{"compound": "trigonal GeSi2C2Sn (11-20)", "space_group": "#156", "system": "thickness t = 5.2 Å", "method": "PBEsol", "EA [eV]": 4.49}
{"compound": "Zr3Al", "space_group": "Pm-3m", "system": "(111) surface, 10.1 Å film", "method": "PBE", "density of states within about 0.2 eV of the Fermi energy [states/eV per atom]": 1.500}
{"compound": "triclinic GeSiN2O", "space_group": "#1", "system": "neutral nitrogen vacancy (next to 2 Ge and 1 Si), 30-atom cell, chemical potentials of the pure elements", "method": "MACE-MPA-0 (machine-learned potential)", "formation enthalpy [eV]": 2.72}
{"compound": "cubic perovskite barium titanate", "method": "PBEsol", "max. Γ phonon freq. (computed cell) [cm-1]": 737.8}
{"compound": "rock-salt lead telluride (001)", "system": "thickness t = 12.9 Å", "method": "SCAN", "EA [eV]": 3.49, "observed": "PbTe (cubic, Fm-3m): electron affinity 4.6 eV (298 K)"}
{"compound": "trigonal Te (tellurium)", "space_group": "#152", "system": "(0001) surface, thickness t = 8.0 Å", "method": "HSEsol", "theoretical VBM–CBM gap [eV]": 0.00, "observed": "bulk Te (P3121): band gap 0.33 eV (0 K)"}
{"compound": "rhombohedral Ga2Al2PSb3", "space_group": "#160", "system": "neutral phosphorus on the gallium site (next to 3 P and 1 Sb), 32-site supercell", "method": "LDA", "density of states within about 0.4 eV of the Fermi energy [states/eV per atom]": 0.082}
{"compound": "monoclinic Pb3Se2Te (010)", "space_group": "#15", "system": "thickness t = 6.6 Å", "method": "AM05", "remark": "doubtful: it includes the strain energy of another functional's geometry", "γ_surf [J/m^2]": 0.49}